Computed values

## a free-standing (110) film of 8 cation layers cut from polar orthorhombic (Pca21) HfO2, polar axis c, with 1 × (O replaced by 2 Cl) on each face per 36 Å² cell
one-shot HSE06 on r2SCAN+rVV10 orbitals and geometries results
remark: this method missed its lab check; the k-mesh can miss a band edge
ionisation energy (from the bulk band edge, mean of both faces): 9.64 eV